DFT results

compound, case, method, remark, vertical level above valence band of 4H-SiC (charge +1 to 0) [eV], relaxation energy after the vertical transition (charge +1 to 0) [eV], mass-weighted displacement ΔQ between the charge states (+1/0) [amu^½ Å]
carbon on the silicon site near the interface of SiO2 with the polar faces of 4H-SiC (model 3), "interface 1, 4H-SiC (0001) (Si face)/amorphous SiO2, d = 4.1 Å into the SiO2, site bonded to 4 O atoms", DFT-HSE06, one site in one model; one charge is only metastable; includes a wider rearrangement of the stack; this method missed its lab check; includes rebonding, 1.10, 2.31, 15.5